According to DFT-LDA, MgCaF4 (P4/mmm) (remark: doubtful: it includes the strain energy of another functional's geometry) has a mixing enthalpy with respect to Fm-3m CaF2 and Fm-3m MgF2 of 41.98 meV/atom.